DFT results

r2SCAN gives monoclinic Y$_3$InO in C2/c a mean Bader effective charge Q$_B$ of Y of 1.23 e, a mean Bader effective charge Q$_B$ of In of -2.15 e and a mean Bader effective charge Q$_B$ of O of -1.54 e. r2SCAN predicts that triclinic Cu$_3$AuS$_2$ in P1 has a C45 of -13.9 GPa, a C46 of -5.0 GPa and a C56 of 4.6 GPa.